Within HSE06, the (11-20) surface of KLuO2 (space group R-3m) (5.0 Å film) is found to have an E<sub>surf</sub> of 1.4 J/m^2.

Within optB86b-vdW, the (110) surface of Al (space group I4/mmm) (16.0 Å film) (remark: doubtful: it includes the strain energy of another functional's geometry) is found to have an E<sub>surf</sub> of 1.1 J/m^2. When Al (Fm-3m) is measured, the mean surface energy is 0.98 J/m² (solid-vapor surface).

Within r2SCAN, Li<sub>2</sub>HCl(11-20) (space group R-3m, #166) (5.0 Å film) is found to have an E<sub>surf</sub> of 0.4 J/m^2.

BiFeSc<sub>4</sub>(001) (space group C2/c, #15) (5.2 Å film) was studied in HSE06 (remark: doubtful: it includes the strain energy of another functional's geometry), where its E<sub>surf</sub> equals 1.3 J/m^2.